Computed values

Within r2SCAN, Mn5Si3-type Ti5Si3 (r2SCAN structure) is found to have a ballistic conductance per area (across the (0001) plane) of 0.398 ×10¹⁵ S/m², a ballistic conductance per area (across the (10-10) plane) of 0.281 ×10¹⁵ S/m², a ballistic conductance per area (across the (11-20) plane) of 0.279 ×10¹⁵ S/m² and a ballistic conductance per area (across the (10-11) plane) of 0.375 ×10¹⁵ S/m².